First-principles data

According to r2SCAN+rVV10, LaY<sub>2</sub>P<sub>3</sub> [P-3m1, No. 164] has a net spin moment of 0.00 Bohr magnetons per atom.